Simulation summary

Q: What does DFT (PBEsol) give for ilmenite-type TiSnO3?
A: The Sn s character of the valence band edge is 43 %.

Q: What does r2SCAN+rVV10 give for SnS (R-3m, No. 166)?
A: The Sn s character of the valence band edge is 32 %.

Task: estimate the r2SCAN+rVV10 result for Cs2Sn5Br12 (Cmmm, No. 65).
Answer: Sn s character of the valence band edge 33 %